Computed values

| compound | symmetry | system | method | remark | E_saddle,max − E_sub [eV] |
|---|---|---|---|---|---|
| Ti | No. 194 | Li_i migration | PBEsol on r2SCAN geometries | the same calculation in r2SCAN missed its lab check; a lower path may be missing | 2.02 |